Computed values

compound; symmetry; system; method; cell volume per atom [Å³ per atom]
Pb2SnSeTe2; Imm2; (010) biaxial strain, ε = -1.6%; PBEsol; 30
WPdGe; P-62m; -; SevenNet-0 (machine-learned potential); 15